With MACE-MPA-0 (machine-learned potential), we obtain for wurtzite cadmium selenide (remark: doubtful: it includes the strain energy of another functional's geometry) an energy relative to the NiAs type structure of -179.1 meV/atom.